DFT results

Compound  Space group  System  Method  Remark  Result
NbSi3C4  #156  -  GFN1-xTB (tight binding)  -  density of states within about 0.4 eV of the Fermi level 0.450 states/eV per atom
2H-PbI2  P-3m1  sheet, 1 layer  HSE06@PBE  -  electron affinity 3.5 eV
fluorite CaF2  -  neutral vacant F site, supercell size: 24 atoms, chemical potential limit: F-rich  DFT-PBE  -  formation energy 6.6 eV
AlGa2P3  #186  Se at the P position (next to 3 Al and 1 Ga), substitution level 1/18  DFT-PBE  doubtful: it includes the strain energy of another functional's geometry  substitution energy 0.7 eV
CuAu-type In0.5Ga0.5As  -  -  DFT (LDA)  -  lattice constant a 4.112 Å; lattice constant c 5.843 Å
FeSb2(001) surface  #58  slab thickness = 4.7 Å  DFT-PBEsol  doubtful  density of states within about 0.2 eV of the Fermi level 1.117 states/eV per atom
YPb2TaO6  Amm2  (010) surface, 12.4 Å film  DFT (r2SCAN)  doubtful: it includes the strain energy of another functional's geometry  surface energy 0.7 J/m²
InAgS2(010) surface  #33  slab thickness = 8.2 Å  HSE06@PBE  -  electron affinity 4.3 eV
reidite (ZrSiO4)  I41/a  (001) surface, 10.5 Å film  DFT-PBEsol  -  surface energy 1.1 J/m²
α-Ge3N4  -  neutral vacant Ge site (site 1 of 2), supercell size: 28 atoms, chemical potential limit: N-rich  PET-OMat-S+D3(BJ) (machine-learned potential)  -  formation energy 8.8 eV
elpasolite FeKRb2F6  -  -  DFT-PBE  -  calculated widest gap near the Fermi level 1.787 eV; calculated gap between filled and empty levels 1.787 eV
Sn3MgGe2Si2N8  #1  -  DFT-PBE  -  mean distance from Sn to its 4 nearest neighbours 2.430 Å